{"compound": "Sb2SeTe2", "system": "ultrathin sheet", "method": "PBE", "reciprocal of the direction-averaged inverse hole effective mass [m0]": 0.234}
{"compound": "PSN (Pb2ScNbO6)", "space_group": "#38", "method": "PBE", "remark": "doubtful: it includes the strain energy of another functional's geometry", "ΔH_f [eV/atom]": -2.29}
{"compound": "ordered Sn0.5Ge0.5O", "space_group": "#129", "method": "HSE06@PBE", "calculated E_g (direct) [eV]": 2.634}
{"compound": "ScBa2TaO6 (scandium barium tantalum oxide)", "space_group": "#123", "system": "P4/mmm atomic arrangement with 67% mixed pairs", "method": "PBEsol", "remark": "doubtful", "reciprocal of the direction-averaged inverse hole effective mass [m0]": 0.718}